DFT results

compound  space group  case  method  HSE06-BTE average phonon linewidth normalized by frequency at 300 K with mass substitution on one element [%]  κ_C/(κ_P + κ_C) at T = 300 K (phonon BTE, HSE06, mass substitution on one element) [%]  four-phonon scattering fraction for heat-carrying phonons at 300 K (BTE, HSE06, one element's mass changed) [%]  median mean free path for heat conduction at 300 K from the phonon Boltzmann equation with HSE06 and a modified mass for one element [nm]
brunogeierite (Fe2GeO4)  -  temperature: 300, mass of: O, mass: 4.0  Boltzmann equation in the hybrid HSE06, with O's mass set to 4  1.23  2.47  4.4  64.0
Mg3NiO4  Pm-3m, cubic  temperature: 300, mass of: Ni, mass: 24.3  Boltzmann equation in the hybrid HSE06, with Ni's mass set to 24.3  0.70  2.00  9.0  72.8
Sc2GaP  Cmcm, orthorhombic  temperature: 300, mass of: P, mass: 57.0  Boltzmann equation in the hybrid HSE06, with P's mass set to 57  0.70  1.00  11.0  25.9